With r2SCAN + T-matrix and Boltzmann transport, we obtain for a substitutional aluminum impurity at the carbon site in 4H-SiC (4H, Al on the C(h) site, off-center (interstitial–vacancy-like), q = +4, 1 unpaired electron, 1×10²⁰ cm⁻³, no free-carrier scattering, direction-averaged) (remark: this method missed its lab check on dopants that give free carriers; the defect's scattering is probably a little low; leaves out scattering by the defect's spin or reorientation; rough, as its electronic state depends on the k-points) a relative lowering of the 300 K lattice thermal conductivity of 70 % and an excess thermal resistivity at 300 K of 5.5 m K/kW. With PBEsol (partly with r2SCAN force constants) + T-matrix and Boltzmann transport, we obtain for a substitutional molybdenum impurity in diamond (C) (charge state +2, off-center Mo, free-carrier scattering neglected, defect concentration 1×10²⁰ cm⁻³) (remark: the same calculation in r2SCAN missed its lab check on dopants that give free carriers; from a small supercell, whose images affect the defect strongly) a relative lowering of the 300 K lattice thermal conductivity of 83 % and an excess thermal resistivity at 300 K of 2.1 m K/kW.